YIr3 (space group C2/m), (100) surface, 8.6 Å film / DFT-HSE06 / density of states within about 0.2 eV of the Fermi level: 0.624 states/eV per atom
FeNi2 (space group I41/amd) / MACE-MPA-0 (machine-learned potential) / volume: 11.3 Å³/atom
CaMg5Pt6 (space group Cmmm), (010)-oriented surface, 6.4-Å-thick slab / DFT-HSE06 (remark: doubtful: it includes the strain energy of another functional's geometry) / surface energy: 1.50 J/m2
In3B2PAs4 (space group Imm2), (100)-oriented surface, 7.6-Å-thick slab / DFT (LDA) / work function: 4.59 eV
CuCr5Se8 (space group I-4m2), neutral chromium monovacancy (V_Cr) (6-fold site), 28-atom supercell, elemental reference states / DFT-r2SCAN / formation energy: 3.52 eV
HfPdAu2 (space group Pmmn), (001)-oriented surface, 20.0-Å-thick slab / r2SCAN+rVV10 / work function: 4.64 eV
Mg2SiO4 (space group Fd-3m) / DFT-HSE06 / calculated widest gap near the Fermi level: 7.005 eV / calculated gap between filled and empty levels: 7.005 eV [experimental value: Mg2SiO4 (forsterite, Pnma): band gap 7.8 eV]
VB2F8 (space group C2/m), neutral boron monovacancy (v_B), 33 atoms per supercell / r2SCAN+D3(BJ) / net spin moment of the cell: 6 μB / largest spin moment on one atom: 2.267 μB
Ag2ZnIn (space group I4/mmm), (100) surface, 6.2 Å film / GAM (remark: doubtful) / density of states within about 0.2 eV of the Fermi level: 0.477 states/eV per atom
Au2CuZn4 (space group R-3m), neutral Zn vacancy (13-fold site), 28-atom cell / DFT-r2SCAN / mean outward shift of the defect site's first shell of neighbours: -0.041 Å / largest shift of a host atom: 0.070 Å
PdIn2 (space group Fm-3m), (111) surface, 18.3 Å film / HISS / calculated band gap: 0.00 eV
rock-salt InSe (space group Fm-3m), Na substituting for In, 1 in 16 / r2SCAN+SOC / substitution energy: -1.72 eV